First-principles data

## monoclinic CuSc6Se3S2 (space group C2/m)
r²SCAN results
states at the Fermi level: 0.33 per eV per atom

## monoclinic Co3NiP4 (space group Pm)
r²SCAN results
plasma frequency: 2.95 eV
rms Fermi velocity: 2.92 ×10⁵ m/s
resistivity times mean free path: 17.9 ×10⁻¹⁶ Ω m²
lowest plasma frequency: 2.58 eV
highest plasma frequency: 3.17 eV
resistivity times mean free path along best axis: 16.2 ×10⁻¹⁶ Ω m²

## VZnAl2 (space group P4/mmm)
r²SCAN results
calculated band gap: 0.0 eV

## monoclinic Sr3Ni2Sn4 (space group C2/m)
r²SCAN results
absorption of a small sphere in water (400 to 700 nm): 18 μm²/μm³
absorption of a small sphere in water (700 to 1350 nm): 7.1 μm²/μm³

## tetragonal BaMg4Sn2 (space group P42/mnm)
r²SCAN results
quadrupole coupling size (Mg): 3.19 MHz
highest NQR line (Mg): 0.941 MHz
field gradient Vzz (Sn): 11.5 ×10²¹ V/m²
field gradient's asymmetry (Sn): 0.49

## monoclinic Fe2VTe4 (space group C2/m)
r²SCAN results
resistivity times mean free path along worst axis: 334 ×10⁻¹⁶ Ω m²

## tetragonal Ba2ZrTe2S2 (space group I4/mmm)
r2SCAN+rVV10 results
gap slope with pressure: -52.5 meV/GPa
calculated gap slope with log volume: 2.62 eV
calculated least direct gap slope with log volume: 2.62 eV
hydrostatic bulk modulus: 49.9 GPa

## NiIrCu2 (space group P4mm)
r²SCAN results
calculated band gap with spin-orbit coupling: 0.00 eV

## Ba2BS6 (space group P21/c)
r2SCAN+rVV10 results
distance to the next valence band: 0.00 eV

## monoclinic La10As3Se7 (space group C2/m)
r2SCAN+rVV10 results
volume: 28 Å³/atom

## tetragonal Cu2ZnMnTe4 (space group I-42m)
r2SCAN+rVV10 results
magnetisation: 0.17 T
spin polarisation at Fermi level: 30 %

## monoclinic NaLi5Cl6 (space group C2/m)
r²SCAN results
mean Bader charge (Na): 0.87 e
mean Bader charge (Li): 0.92 e
mean Bader charge (Cl): -0.91 e

## rhombohedral TlAsTe2 (space group R3m)
r2SCAN+rVV10 shifted to the HSE06 gap results
calculated onset above band gap: 0.57 eV
onset of direct absorption at 10 per μm: 1.48 eV
direct absorption at 589 nm: 98 per μm
efficiency of an ideal solar cell 0.5 μm thick by direct absorption: 10.2 %

## tetragonal TmCuAs2 (space group P4/nmm)
r²SCAN results
resistivity times mean free path along worst axis: 267 ×10⁻¹⁶ Ω m²

## monoclinic Al2S2ICl (space group Cm)
r²SCAN results
r2SCAN gap without the coupling: 2.30 eV

## hexagonal Mg14CuSn (space group P-6m2)
r²SCAN results
interband ε2 (3 eV): 4.3
interband ε2 (5 eV): 0.90

## monoclinic V6Rh5Pd (space group Pm)
r²SCAN results
calculated band gap: 0.0 eV

## W3MoAl (space group C2/m)
r²SCAN results
permittivity at 633 nm (ε1): 16
permittivity at 633 nm (ε2): 33

## monoclinic Li2Ta3N5 (space group C2/m)
r²SCAN results
interband ε2 (0.5 eV): 64
interband ε2 (0.75 eV): 31
interband ε2 (1 eV): 14
interband ε2 (1.25 eV): 7.6
interband ε2 (1.5 eV): 4.9
interband ε2 (2 eV): 4.8

## triclinic C28H30N4O4 (space group P-1)
r2SCAN+rVV10 results
electrons per atom (filled shells, N 2p): 3.6
band centre from the valence band top (filled shells, N 2p): -3.68 eV

## Sc5Ir6Zn (space group Immm)
r²SCAN results
elastic constant (C44): 93.0 GPa
elastic constant (C55): 70.0 GPa
elastic constant (C66): 92.4 GPa

## Zr7P4 (space group C2/m)
r²SCAN results
states at the Fermi level per eV per atom of its element (Zr 4d): 0.73
states at the Fermi level per eV per atom of its element (P 3p): 0.070

## tetragonal CeAg2Si2 (space group I4/mmm)
r²SCAN results
states at the Fermi level: 0.28 per eV per atom

## rhombohedral Ba2PdAl (space group R3m)
r2SCAN+rVV10 results
plasma frequency: 2.85 eV
rms Fermi velocity: 3.97 ×10⁵ m/s
resistivity times mean free path: 27.8 ×10⁻¹⁶ Ω m²
lowest plasma frequency: 1.98 eV
highest plasma frequency: 3.19 eV
resistivity times mean free path along best axis: 22.7 ×10⁻¹⁶ Ω m²